Calculated properties

With rev-vdW-DF2, we obtain for interstitial fluorine just below the silicon-terminated (021) surface of ZrSi2 (axes c < a < b, the most weakly bound atom of an adsorbed layer of 9.8 F atoms/nm² (6 per cell), with the others left on the surface, most stable site up to 2.58 Å deep) (remark: metastable, as a structure with a displaced host atom lies lower) a F local vibrational mode (LVM) frequency, lowest of three, host frozen of 212 cm-1, a middle of three vibrational eigenfrequencies with only the F atom free to move of 280 cm-1 and a highest of the three F normal-mode frequencies in a rigid host of 501 cm-1.